First-principles data

compound & space group & system & method & electron affinity [eV] \\
\hline
SnSeS & - & film, in (110) orientation,, approx. thickness: 8 Å, orientation: {100} (parent cubic basis), substitution: Te for outermost S & DFT (PBEsol) & 5.00 \\
ordered GaP$_{0.8}$As$_{0.2}$(100) surface & Imm2 & 3.9 Å thick film & PW91 & 3.70 \\
Mg4ZnO5 & I4/m & (110) surface, 4.7 Å film & DFT (PBE) & 2.81 \\
perovskite BaZrS$_{3}$(001) surface & - & 3.5 Å thick film & DFT (PBE) & 3.87 \\